Task: estimate the DFT (r2SCAN) result for Y2Ir3PtGe4 in No. 115.
Answer: real permittivity ε′ at 633 nm -4.2 and imaginary part of the dielectric function at 633 nm 14

Q: What does DFT (r2SCAN) give for Sr2Zn4Sn3Bi in P-4m2?
A: The real permittivity ε′ at 633 nm is 10 and the imaginary part of the dielectric function at 633 nm is 29.

Task: estimate the DFT (r2SCAN) result for Ta2RhPd6 in No. 12.
Answer: real permittivity ε′ at 633 nm 2.6 and imaginary part of the dielectric function at 633 nm 26

Task: estimate the DFT (r2SCAN) result for Ir2Ga in No. 36.
Answer: real permittivity ε′ at 633 nm 1.2 and imaginary part of the dielectric function at 633 nm 34

Task: estimate the DFT (r2SCAN) result for Mg2HfIn in No. 123.
Answer: real permittivity ε′ at 633 nm 1.8 and imaginary part of the dielectric function at 633 nm 19

Q: What does DFT (r2SCAN) give for RuOF in No. 92?
A: The real permittivity ε′ at 633 nm is 2.3 and the imaginary part of the dielectric function at 633 nm is 6.1.

Task: estimate the DFT (r2SCAN) result for BaMg2Zn in No. 63.
Answer: real permittivity ε′ at 633 nm -9.7 and imaginary part of the dielectric function at 633 nm 19

Task: estimate the DFT (r2SCAN) result for Ca6In2O in No. 225.
Answer: real permittivity ε′ at 633 nm -3.7 and imaginary part of the dielectric function at 633 nm 18

Task: estimate the DFT (r2SCAN) result for Ca2Cu5Al12 in No. 166.
Answer: real permittivity ε′ at 633 nm -18 and imaginary part of the dielectric function at 633 nm 33

Task: estimate the DFT (r2SCAN) result for NbMn4Ir in No. 216.
Answer: real permittivity ε′ at 633 nm 0.58 and imaginary part of the dielectric function at 633 nm 35

Q: What does DFT (r2SCAN) give for ScNi5As in No. 123?
A: The real permittivity ε′ at 633 nm is -9.3 and the imaginary part of the dielectric function at 633 nm is 27.

Q: What does r2SCAN+rVV10 give for AuIrTe4 in No. 10?
A: The real permittivity ε′ at 633 nm is 11 and the imaginary part of the dielectric function at 633 nm is 24.